Simulation summary

| Compound | Case | Functional | Remark | ¹⁷O C_Q [MHz] |
|---|---|---|---|---|
| amorphous InGaZnO$_{4}$ cooled from the melt at 270 K/ps | O atom (bonded to 3 Ga; 2.78 Å from the defect) at an O vacancy holding one H (charge +1; as H on metal; the missing O was bonded to 1 In, 1 Ga and 2 Zn; nearest metals Ga at 1.9 Å, In at 2.2 Å, Zn at 2.3 Å, Zn at 2.5 Å and Zn at 3.6 Å) | LAK on r2SCAN geometries | such values missed their lab check; a learned potential made the glass; includes a lasting rearrangement of the glass | 4.67 |